Computed values

PBEsol run on ZrAuZn2 (Cmcm) finished: mean density of states in a window of roughly ±0.4 eV centred on EF = 0.468 states/eV per atom
OFR2 run on Y5S7 (C2/m), P_S (site 2 of 4), on 1 of 21 sublattice sites finished: mean density of states in a window of roughly ±0.4 eV centred on EF = 0.133 states/eV per atom
SG4 run on HfZr2Ti3N6 (P2/m), C_N (next to 4 Ti and 2 Zr), on 1 of 12 sublattice sites finished: mean density of states in a window of roughly ±0.4 eV centred on EF = 0.397 states/eV per atom
mBEEF run on Ti3Ir (Immm) finished: mean density of states in a window of roughly ±0.4 eV centred on EF = 0.990 states/eV per atom
r2SCAN+rVV10 run on Y5Pd4Ga (P4/mmm) finished: mean density of states in a window of roughly ±0.4 eV centred on EF = 0.546 states/eV per atom
PBEsol run on Zr2FeNi9 (P4/mmm), Zr_Ni^× (site 4 of 4), supercell of 48 atoms finished: mean density of states in a window of roughly ±0.4 eV centred on EF = 0.519 states/eV per atom, near-EF spin polarization = -27.59 %, total spin magnetic moment of the cell = 16.61 μB, maximum local spin moment = 2.982 μB
HSE06 run on HfZr2B6 (P6/mmm), Ta substituting for Zr, 1 in 12 finished: mean density of states in a window of roughly ±0.4 eV centred on EF = 0.101 states/eV per atom
PBEsol run on Ba2Cu4GeSb3 (P-4m2), neutral Cu vacancy (site 1 of 3), 30-atom cell finished: mean density of states in a window of roughly ±0.4 eV centred on EF = 0.384 states/eV per atom
MS-PBEl run on Mo3Cr2N5 (P-6m2) finished: mean density of states in a window of roughly ±0.4 eV centred on EF = 0.697 states/eV per atom
r2SCAN+rVV10 run on TiNiCuZn (F-43m), Fe_Cu, on 1 of 8 sublattice sites finished: mean density of states in a window of roughly ±0.4 eV centred on EF = 0.621 states/eV per atom
r2SCAN run on PtNiCu2 (I4/mmm) finished: mean density of states in a window of roughly ±0.4 eV centred on EF = 1.237 states/eV per atom
LDA run on ScNbSi (P4/nmm) finished: mean density of states in a window of roughly ±0.4 eV centred on EF = 0.796 states/eV per atom
PBEsol run on WTiSiC3 (P3m1) finished: mean density of states in a window of roughly ±0.4 eV centred on EF = 0.373 states/eV per atom
PBEsol run on CrNi6Sn (P4/mmm), Ti_Cr, on 1 of 4 sublattice sites finished: mean density of states in a window of roughly ±0.4 eV centred on EF = 0.907 states/eV per atom, near-EF spin polarization = 35.22 %, total spin magnetic moment of the cell = 5.306 μB, maximum local spin moment = 1.644 μB
HSE12s run on NiPS (Pca2_1), S_P^×, supercell of 24 atoms finished: mean density of states in a window of roughly ±0.4 eV centred on EF = 0.416 states/eV per atom
LDA run on HfZr2NbZn8 (Cm) finished: mean density of states in a window of roughly ±0.4 eV centred on EF = 0.907 states/eV per atom
SCAN run on A15 Ta3Au finished: mean density of states in a window of roughly ±0.4 eV centred on EF = 1.057 states/eV per atom
PBEsol run on SrCuP (P-6m2), La_Sr, on 1 of 8 sublattice sites finished: mean density of states in a window of roughly ±0.4 eV centred on EF = 0.311 states/eV per atom
r2SCAN run on Mg2Sc3Cu (P4/mmm) finished: mean density of states in a window of roughly ±0.4 eV centred on EF = 0.851 states/eV per atom
PBEsol run on MgPt2Ga (P4/mmm), Vac_Pt^×, supercell of 32 atoms finished: mean density of states in a window of roughly ±0.4 eV centred on EF = 0.278 states/eV per atom
PBEsol run on Rb2NiF5 (P4/mmm), F_i^×, supercell of 32 atoms finished: mean density of states in a window of roughly ±0.4 eV centred on EF = 0.274 states/eV per atom
LDA run on Zr6PtSb2 (P31m) finished: mean density of states in a window of roughly ±0.4 eV centred on EF = 0.774 states/eV per atom
HSE06 run on Zr2GaSb3 (P-4m2), Vac_Sb^× (9-fold site), supercell of 24 atoms finished: mean density of states in a window of roughly ±0.4 eV centred on EF = 0.367 states/eV per atom
HSE06 run on Hf6RuIn2 (P-62m), Ru_Hf^× (14-fold site), supercell of 27 atoms finished: mean density of states in a window of roughly ±0.4 eV centred on EF = 0.580 states/eV per atom